r2SCANh gives Bi12GeO20 in I23 an a-axis lattice constant of 10.170 Å. As measured, it has a = 10.146 Å (cubic, 298 K).

vdW-DF3-opt2 predicts that boron nitride in F-43m has an a-axis lattice constant of 3.616 Å. When it is measured, a = 3.616 Å (cubic, 300 K).